Crystal, Theory, Binding energy Eb [eV], log₁₀ of the threshold voltage shift ΔVth in mV, Base-10 logarithm of the gate leakage current density in A·cm⁻², log₁₀ of the random telegraph noise (RTN) in µV
three-coordinated fluorine in 4-nm-thick HfO2 on top of 1.205-nm-thick SiO2 with a dipole potential step of +0.4 V, "VASP (PBEsol, Makov-Payne)", 0.000, -0.192, -4.80, 2.44